{"compound": "monoclinic Ca4PAsI2", "space_group": "C2/m, No. 12", "method": "PET-MAD-S 1.6 (machine-learned potential)", "lowest zone-centre optic mode frequency (negative when imaginary) [cm^-1]": 57.07}
{"compound": "FeCoB2", "space_group": "Pmn21", "method": "PET-OMat-S (machine-learned potential)", "lowest zone-centre optic mode frequency (negative when imaginary) [cm^-1]": 188.7}